compound  symmetry  case  method  result
RbAg2AuSe2  Pnnm  197Au Mössbauer spectrum  r²SCAN+rVV10  Au quadrupole splitting -3.54 mm/s; EFG V_zz (Au) -33.0 ×10²¹ V/m²; gold electric field gradient (EFG) asymmetry parameter 0.25
Ta₂NbIr  Ama2, #40  iridium-193 Mössbauer spectra  r²SCAN  Ir quadrupole splitting -0.33 mm/s; EFG V_zz (Ir) -2.02 ×10²¹ V/m²; iridium electric field gradient (EFG) asymmetry parameter 0.63
BaAuZn₂P  I4mm, #107  gold-197 Mössbauer spectra  r²SCAN  Au quadrupole splitting -1.05 mm/s; EFG V_zz (Au) -9.94 ×10²¹ V/m²; gold electric field gradient (EFG) asymmetry parameter 0.00
Sc₄RhIr₂  R-3m, #166  iridium-193 Mössbauer spectra  r²SCAN  Ir quadrupole splitting -0.36 mm/s; EFG V_zz (Ir) -2.37 ×10²¹ V/m²; iridium electric field gradient (EFG) asymmetry parameter 0.00
Mg₄IrCu  I422, #97  iridium-193 Mössbauer spectra  r²SCAN  Ir quadrupole splitting -3.41 mm/s; EFG V_zz (Ir) -22.1 ×10²¹ V/m²; iridium electric field gradient (EFG) asymmetry parameter 0.00
TiAuB  Cmcm, #63  gold-197 Mössbauer spectra  r²SCAN  Au quadrupole splitting -1.31 mm/s; EFG V_zz (Au) -12.3 ×10²¹ V/m²; gold electric field gradient (EFG) asymmetry parameter 0.13
Ti4Ir2Pt3  C2/m  193Ir Mössbauer spectrum  r²SCAN  Ir quadrupole splitting 2.09 mm/s; EFG V_zz (Ir) 13.1 ×10²¹ V/m²; iridium electric field gradient (EFG) asymmetry parameter 0.46
Y2Cu3Au  Imm2  197Au Mössbauer spectrum  r²SCAN  Au quadrupole splitting -3.52 mm/s; EFG V_zz (Au) -30.1 ×10²¹ V/m²; gold electric field gradient (EFG) asymmetry parameter 0.81